With HSE06-D3(BJ) on r²SCAN+rVV10 geometries, we obtain for untwisted double-layer WS₂ with staggered AbA BcB stacking order (at -1% biaxial strain, sites lettered from the bottom, anions in capitals) (remark: not checked against measurements) a potential step ΔV (upper minus lower vacuum) of -44.8 mV.